When monoclinic HfPdS₄ (P2/m, No. 10) is calculated with r2SCAN+rVV10, the enthalpy of formation is -1.03 eV/atom.

When PtMnSb (I-4m2) is calculated with AM05 (remark: not the ground state; doubtful: it includes the strain energy of another functional's geometry), the enthalpy of formation is -0.10 eV/atom.

When orthorhombic Pd₃Cu₃Sn₂ (Pmm2, No. 25) is calculated with SevenNet-l3i5 (machine-learned potential), the enthalpy of formation is -0.29 eV/atom.

When tetragonal K₅Sr₂Bi₃ (I4/mmm, No. 139) is calculated with r2SCAN+rVV10 (remark: doubtful: it includes the strain energy of another functional's geometry), the enthalpy of formation is -0.69 eV/atom.

When cubic Cu₂AgIn (F4̄3m, No. 216) is calculated with PET-OMat-S (machine-learned potential), the enthalpy of formation is 0.08 eV/atom.

We ran MACE-MPA-0 (machine-learned potential) on tetragonal HfTaO₄ (I4₁/a, No. 88) and found that its enthalpy of formation is -3.14 eV/atom.

When monoclinic Hf₂ZrNbN₄ (P2/m, No. 10) is calculated with r2SCAN (remark: doubtful: it includes the strain energy of another functional's geometry), the enthalpy of formation is -1.78 eV/atom.

When tetragonal BaSrZrSnO₆ (P4₂/mmc, No. 131) is calculated with SevenNet-0+D3(BJ) (machine-learned potential), the enthalpy of formation is -2.87 eV/atom.

When monoclinic In₃BN₄ (Pm, No. 6) is calculated with SevenNet-0 (machine-learned potential), the enthalpy of formation is 0.06 eV/atom.

We ran BLYP on ZrHf4N5 (R-3m) and found that its enthalpy of formation is -1.66 eV/atom.

When trigonal Ca₄As₂S (P3m1, No. 156) is calculated with SevenNet-0 (machine-learned potential), the enthalpy of formation is -1.11 eV/atom.

When orthorhombic ordered AlP₀.₇₅As₀.₂₅ (Amm2, No. 38) is calculated with LDA (remark: doubtful: it includes the strain energy of another functional's geometry), the enthalpy of formation is -0.56 eV/atom.